[SevenNet-0+D3(BJ) (machine-learned potential)] HfNb₃O₆ in R3̄, Br_O (3-fold site), sublattice concentration 1/24: substitution energy E_sub = 3.24 eV
[SOGGA] Sc₄SeS₃ in Cmmm, Br_S (site 1 of 2), sublattice concentration 1/12 (remark: doubtful: it includes the strain energy of another functional's geometry): substitution energy E_sub = 2.64 eV
[r2SCAN+D3(BJ)] 6R-TaS₂ in R3m, Mo_Ta (site 1 of 2), sublattice concentration 1/8: substitution energy E_sub = 1.54 eV
[LDA] Ti₃WGe₄Si₄ in P2, Ta_Ti (next to 6 Ge, 4 Si, 2 Ti and 2 W), sublattice concentration 1/6 (remark: doubtful: it includes the strain energy of another functional's geometry): substitution energy E_sub = 0.78 eV
[r2SCAN+D3(BJ)-ATM+SOC] Ba₃Pd₄Zn₄ in I4̄2m, Au_Zn, sublattice concentration 1/12 (remark: doubtful: it includes the strain energy of another functional's geometry): substitution energy E_sub = -0.34 eV
[r²SCAN] NdBi₂O₄I in P4/mmm, La_Nd, sublattice concentration 1/4 (remark: doubtful: it includes the strain energy of another functional's geometry): substitution energy E_sub = -1.50 eV
[LDA] Ga₅Al₂P₄Sb₃ in Cm, Ge_Sb (site 2 of 3), sublattice concentration 1/9 (remark: doubtful: it includes the strain energy of another functional's geometry): substitution energy E_sub = 0.19 eV
[HSE06] Zr2Ni2P3 in P-1, Pt substituting for Ni (site 1 of 2), 1 in 8 (remark: doubtful: it includes the strain energy of another functional's geometry): substitution energy E_sub = 0.27 eV